Hg-In-Bi compound Hg2InBi5 in Cm, #8; r2SCAN+rVV10; bismuth 6s band centre (filled states only, Fermi level at zero) -10.87 eV; occupation n_6p per Bi atom 3.2; bismuth 6p band centre (filled states only, Fermi level at zero) -2.72 eV
As3 La8 S1 Se4 in R-3m, #166; r2SCAN+rVV10; arsenic 4p band centre (filled states only, Fermi level at zero) -2.68 eV; occupation n_4p per Se atom 4.5; selenium 4p band centre (filled states only, Fermi level at zero) -4.27 eV; occupation n_3p per S atom 4.5; sulfur 3p band centre (filled states only, Fermi level at zero) -4.55 eV
La5 P1 Te5 in C2/m, #12; r2SCAN+rVV10; tellurium 5s band centre (filled states only, Fermi level at zero) -11.54 eV; occupation n_5p per Te atom 4.4; tellurium 5p band centre (filled states only, Fermi level at zero) -3.21 eV
barium niobium arsenide Ba4NbAs4 in P42/nmc, #137; r2SCAN+rVV10; arsenic 4p band centre (filled states only, Fermi level at zero) -2.61 eV
Bi1 C1 Hf2 in P63/mmc, #194; r2SCAN meta-GGA; bismuth 6p band centre (filled states only, Fermi level at zero) -3.66 eV
Y4W2Si3C3 in C2/c; r2SCAN meta-GGA; carbon 2p band centre (filled states only, Fermi level at zero) -3.48 eV
barium indium tin sulfide Ba2InSnS5 in Cmc21, #36; r2SCAN+rVV10; tin 5s band centre (filled states only, Fermi level at zero) -8.24 eV; occupation n_5p per Sn atom 2.0; occupation n_3p per S atom 4.9; sulfur 3p band centre (filled states only, Fermi level at zero) -3.47 eV
Cu2 Sb2 Se5 in C2/m, #12; r2SCAN+rVV10; selenium 4p band centre (filled states only, Fermi level at zero) -2.92 eV
Ge1 Pd1 Te4 in Cmc21, #36; r2SCAN+rVV10; tellurium 5s band centre (filled states only, Fermi level at zero) -11.89 eV; occupation n_5p per Te atom 4.1; tellurium 5p band centre (filled states only, Fermi level at zero) -3.60 eV
C1 Ge1 Hf1 Nb1 in P-3m1, #164; r2SCAN meta-GGA; germanium 4p band centre (filled states only, Fermi level at zero) -3.06 eV; occupation n_2p per C atom 3.2; carbon 2p band centre (filled states only, Fermi level at zero) -4.13 eV
Ba2InSb2 in Cmc21; r2SCAN+rVV10; antimony 5s band centre (filled states only, Fermi level at zero) -9.24 eV; occupation n_5p per Sb atom 4.3; antimony 5p band centre (filled states only, Fermi level at zero) -2.27 eV
As1 Se2 Sn4 Te1 in P2/m, #10; r2SCAN+rVV10; selenium 4p band centre (filled states only, Fermi level at zero) -3.28 eV